DFT results

Task: estimate the mBEEF result for molybdenum substituting for scandium in Sc2SbTe (space group #166) (substitution level 1/14).
Answer: density of states within about 0.4 eV of the Fermi level 0.511 states/eV per atom

Task: estimate the DFT (r2SCAN) result for nickel substituting for ruthenium in V3Mo2Ru (space group #123) (substitution level 1/4).
Answer: density of states within about 0.4 eV of the Fermi level 0.769 states/eV per atom

Q: What does DFT (PBEsol) give for oxygen substituting for nitrogen (site 2 of 2) in Ga6N2PAs3 (space group #1) (substitution level 1/4)?
A: The density of states within about 0.4 eV of the Fermi level is 0.117 states/eV per atom.

Q: What does WC give for Mg substituting for Ag (4-fold site) in Sr2Ag3ZnAl4 (space group C222) (1 in 9)?
A: The density of states within about 0.4 eV of the Fermi level is 0.473 states/eV per atom.

Task: estimate the HISS result for Co2VSi2 (space group #139) (remark: doubtful: the cells may be in different spin or electronic states, so their differences needn't come from the stated change).
Answer: density of states within about 0.4 eV of the Fermi level 0.297 states/eV per atom

Q: What does hybrid DFT (HSE06) give for MnGa2SbO8 (space group #65)?
A: The density of states within about 0.4 eV of the Fermi level is 0.100 states/eV per atom, the spin polarisation near the Fermi level is 99.73 % and the largest spin moment on one atom is 2.664 μB.

Task: estimate the r2SCAN+SOC result for a neutral La vacancy in LaAuAs (space group P3m1) (27-atom cell).
Answer: density of states within about 0.4 eV of the Fermi level 0.420 states/eV per atom

Task: estimate the hybrid DFT (HSE06) result for calcium substituting for molybdenum in Cr3Si-type trimolybdenum silicide (substitution level 1/24).
Answer: density of states within about 0.4 eV of the Fermi level 0.384 states/eV per atom

Task: estimate the LDA (VWN) result for silicon substituting for gallium (next to 8 Ga and 4 Hf) in Mg2HfGa5 (space group #12) (substitution level 1/20) (remark: doubtful).
Answer: density of states within about 0.4 eV of the Fermi level 0.379 states/eV per atom

Q: What does DFT (PBEsol) give for Zr3Ta5C8 (space group #8)?
A: The density of states within about 0.4 eV of the Fermi level is 0.277 states/eV per atom.

Task: estimate the HISS result for iron substituting for platinum in Pt2B (space group #194) (substitution level 1/16).
Answer: density of states within about 0.4 eV of the Fermi level 0.354 states/eV per atom, spin polarisation near the Fermi level -5.89 %, net spin moment of the cell 3.79 μB and largest spin moment on one atom 3.043 μB

Q: What does DFT (PBEsol) give for vanadium substituting for tungsten in Hf2Ta2WC5 (space group #166) (substitution level 1/4)?
A: The density of states within about 0.4 eV of the Fermi level is 0.292 states/eV per atom.